Calculated properties

KBiHf2O6 (Amm2, No. 38), initial space group Cm / MACE-MPA-0 (machine-learned potential) / relative energy E_rel (reference: Amm2 structure): 0.00 meV per atom
SiSn (P63mc, No. 186) / PBEsol (remark: doubtful: it includes the strain energy of another functional's geometry) / relative energy E_rel (reference: Amm2 structure): -115.1 meV per atom